With linear response in PBEsol, we obtain for V5WSi2 (space group P-4m2) an electron-phonon coupling λ of 1.16.
Calculations on hexagonal Mg3MoB8 (space group P6/mmm) with linear response in r2SCAN yield an electron-phonon coupling λ of 0.56.